Simulation summary

Calculations on O interstitial near the amorphous Al2O3/amorphous InGaZn4O7 interface (5.4 Å from interface 2 in a-Al2O3, bonded to 1 O for q = +2 and to 4 Al for q = -2) with HSE06 hybrid DFT (remark: one site in one model; a metastable level; the glass itself may hold the carrier; the defect moves or rebonds away from this site; this method missed its lab check) yield a transition level above valence band of amorphous InGaZn4O7 (+1/0) of 0.86 eV, a transition level below conduction band of amorphous InGaZn4O7 (+1/0) of 1.61 eV, a transition level above valence band of amorphous Al2O3 (+1/0) of 0.66 eV and a transition level below conduction band of amorphous Al2O3 (+1/0) of 4.78 eV.
With TASK, we obtain for an O vacancy near the interface of amorphous HfO2 on amorphous InGaZn4O7 (2.0 Å into the amorphous InGaZn4O7 from interface 2, at a site bonded to 1 Ga + 1 In + 2 Zn) (remark: one site in one model; the glass itself may hold the carrier; the defect moves or rebonds away from this site; includes a wider rearrangement of the stack; a lower structure may be missing; the same calculation in HSE06 missed its lab check) a transition level above valence band of amorphous InGaZn4O7 (+2/0) of 1.86 eV.